Simulation summary

| formula | symmetry | system | method | result | experiment |
|---|---|---|---|---|---|
| HfZrTi2O8 | No. 6 | - | PBEsol | theoretical energy gap 2.76 eV | - |
| Nb2O5 | No. 59 | - | PBEsol | formation energy -2.76 eV atom⁻¹ | Nb2O5 (phase not stated): formation enthalpy = -1900 kJ/mol, or -2.813 eV/atom (298 K) |
| wolframite InTaO4 | P2/c | (001) surface, 10.3 Å film | SevenNet-0 (machine-learned potential) | surface energy per unit area 1.13 J/m² | - |
| Ba2HfZrO6 | P4/mmm | K substituting for Ba, 25% K | r²SCAN0 | theoretical energy gap between occupied and unoccupied states 0.000 eV | - |
| SnPtTe4 | No. 12 | (100)-oriented surface, 5.5 Å film | PBE | CBM depth below vacuum 4.74 eV | - |
| ordered Ge0.25Si0.75 | No. 12 | - | PBEsol | minimum interatomic distance excluding H atoms 2.351 angstrom | - |
| ordered Sn0.5Ge0.5O2 | No. 65 | neutral Ge vacancy defect (Vac_Ge), 24-atom cell | PBE | mean outward NN displacement Δr around the defect 0.153 angstrom; maximum change in position of a host atom 0.249 angstrom | - |
| SnSSe | C2/m | sheet, 1 layer | r²SCAN+rVV10 | ionization energy 6.45 eV | - |